Computed values

Q: What does LAK give for a neutral vacant zinc site in Mg$_2$ScZn (No. 216) (32-atom cell)?
A: The density of states within about 0.4 eV of the Fermi energy is 0.428 states/eV per atom.

Task: estimate the PBEsol+SOC result for CuAgB$_2$F$_{10}$ (No. 75).
Answer: theoretical bandgap 0.00 eV

Task: estimate the r2SCAN result for the (100) facet of Ta$_2$VRu$_5$ (No. 55) (5.3 Å film).
Answer: specific surface energy 3.11 J/m^2

Task: estimate the r2SCAN result for HfTiV$_2$O$_8$ (No. 6).
Answer: ΔE$_f$ -3.04 eV/atom

Task: estimate the r2SCAN result for the (100) facet of Hg$_2$SnSiAs$_4$ (No. 82) (15.0 Å film).
Answer: electron affinity 4.22 eV

Task: estimate the r2SCAN result for neutral interstitial arsenic in InAl$_5$As$_6$ (No. 5) (48-atom cell, from the pure elements).
Answer: E$_{form}$ 3.27 eV

Task: estimate the r²SCAN-L result for a neutral vacant sulfur site in HfTiS$_2$Se$_2$ (No. 12) (36-atom cell, from the pure elements) (remark: doubtful: it includes the strain energy of another functional's geometry).
Answer: E$_{form}$ 2.99 eV

Task: estimate the HSE12s result for the (10-10) surface of Au2Ag7 (P-62m) (13.7 Å film).
Answer: theoretical bandgap 0.00 eV

Task: estimate the HISS result for a freestanding sheet of HfSSe (No. 12) (1 layer).
Answer: average electron effective mass 0.35 m0

Q: What does PBEsol give for the (11-20) surface of MnCo3 (P-6m2) (3.7 Å film) (remark: doubtful: the cells may differ in a second way, such as a distortion that only some of them made, so their differences needn't come from the stated change)?
A: The vacuum work function is 4.20 eV.

Q: What does LDA give for the (100) surface of SrIn8 (I4/mmm) (14.7 Å film)?
A: The vacuum work function is 3.86 eV.

Q: What does PBEsol+SOC give for Rh$_8$CoNi (No. 10)?
A: The magnetic moment per atom is 0.27 μ_B/atom.

Q: What does HISS+SOC give for Hg5S3Se2 (C2)?
A: The theoretical bandgap is 0.47 eV.

Q: What does r2SCAN give for Mg$_4$NiCu (No. 124)?
A: The density of states within about 0.4 eV of the Fermi energy is 0.377 states/eV per atom.

Q: What does PBEsol give for the (10$\bar{1}$0) facet of Pd$_5$Ni (No. 155) (4.0 Å film)?
A: The specific surface energy is 1.97 J/m^2.

Q: What does r²SCAN+D3(BJ) give for TiMoCu (No. 129)?
A: The ΔE$_f$ is -0.17 eV/atom.

Task: estimate the r2SCAN result for HfLi$_2$Au$_2$Hg (No. 8).
Answer: density of states within about 0.4 eV of the Fermi energy 0.371 states/eV per atom, VRH shear modulus G 21.98 GPa, Young's modulus (Voigt–Reuss–Hill average) 59.11 GPa, highest Gamma-point phonon wavenumber of the calculated cell 387.6 cm⁻¹, Hill-averaged Poisson ratio 0.345 and v$_L$ (polycrystal) 2.761 km s⁻¹

Q: What does r2SCAN give for Mg$_2$InCuAl$_3$Ge$_2$ (No. 38)?
A: The ΔE$_f$ is -0.08 eV/atom.

Q: What does PBEsol give for Cs$_2$Tl$_3$Cl$_5$ (No. 12) (remark: without LO-TO splitting)?
A: The top zone-centre optical mode is 153 cm⁻¹.

Q: What does r²SCAN-L give for substitutional cadmium on the tantalum site (6-fold site) in Ta$_3$B$_2$ (No. 127) (1 in 24)?
A: The density of states within about 0.4 eV of the Fermi energy is 0.317 states/eV per atom.

Q: What does PBEsol give for substitutional iron on the nickel site (site 2 of 4) in Pd$_3$Ni$_7$ (No. 187) (14.3% Fe)?
A: The density of states within about 0.4 eV of the Fermi energy is 1.454 states/eV per atom, the spin polarization ratio near the Fermi energy is -52.30 %, the net spin magnetization integrated over the cell is 7.205 μB and the maximum site-projected spin moment is 2.562 μB.

Task: estimate the r2SCAN result for the (100) surface of Y3AsS2 (Immm) (7.9 Å film).
Answer: mean NN distance 2.722 angstrom, vertical distance between the film's topmost and bottommost nuclei 6.396 angstrom and minimum interatomic distance 2.620 angstrom

Task: estimate the SevenNet-l3i5 (machine-learned potential) result for the (110) facet of vacancy-ordered double perovskite cesium zirconium chloride (14.6 Å film).
Answer: specific surface energy 0.05 J/m^2

Q: What does HSE06 give for RaCoN$_3$ (No. 12)?
A: The theoretical bandgap is 0.74 eV.

Q: What does vdW-DF-C09 give for the (311) facet of Cu3Au-type TiIr$_3$ (4.6 Å film) (remark: doubtful: it includes the strain energy of another functional's geometry)?
A: The specific surface energy is 3.82 J/m^2.

Task: estimate the PBEsol+D3 result for HgZn$_5$S$_4$Se$_2$ (No. 1).
Answer: theoretical maximum bandgap in the neighbourhood of the Fermi energy 0.790 eV and theoretical gap between the highest occupied and lowest unoccupied levels 0.790 eV

Task: estimate the r2SCAN result for substitutional cadmium on the magnesium site (6-fold site) in CaMg$_4$Rh (No. 51) (1 in 16).
Answer: density of states within about 0.4 eV of the Fermi energy 0.495 states/eV per atom

Q: What does r2SCAN give for the (11$\bar{2}$0) facet of SrMgPd$_2$ (No. 166) (9.0 Å film)?
A: The vacuum work function is 3.44 eV.

Task: estimate the LDA result for neutral tantalum on the molybdenum site (site 1 of 5) in Ta$_3$Mo$_5$ (No. 160) (32-atom cell).
Answer: density of states within about 0.4 eV of the Fermi energy 0.593 states/eV per atom

Task: estimate the r2SCAN result for BaCo$_2$S$_3$ (No. 63).
Answer: density of states within about 0.4 eV of the Fermi energy 0.523 states/eV per atom, spin polarization ratio near the Fermi energy 0.70 % and maximum site-projected spin moment 1.966 μB

Q: What does DD-r²SCANH give for a neutral Y vacancy (6-fold site) in MgY2S4 (Cmc21) (28-atom cell) (remark: doubtful: the moment doesn't fit the electron count, so bands are partly filled on this k-mesh)?
A: The theoretical maximum bandgap in the neighbourhood of the Fermi energy is 1.288 eV, the theoretical gap between the highest occupied and lowest unoccupied levels is 0.000 eV, the net spin magnetization integrated over the cell is 2.25 μB and the maximum site-projected spin moment is 0.654 μB.
Measurements on undoped MgY2S4 (phase not stated) find a band gap of 2.38 eV (monoclinic).

Task: estimate the PBEsol result for Nb$_5$Cr (No. 65).
Answer: density of states within about 0.4 eV of the Fermi energy 1.242 states/eV per atom